First-principles data

HfZrO4 [Cmmm] / DFT (PBEsol) / lowest zone-centre optic mode frequency (negative when imaginary) 109.8 1/cm / directionally averaged lattice thermal conductivity κL at 300 K 18.76 W/mK / orientation-averaged phonon thermal conductivity at 300 K for isotopically pure material 18.93 W/mK
Ni6Sc4TiV [C2/m], constrained to the Sc4TiVPd6 lattice / DFT (PBEsol) / lowest zone-centre optic mode frequency (negative when imaginary) -84.22 1/cm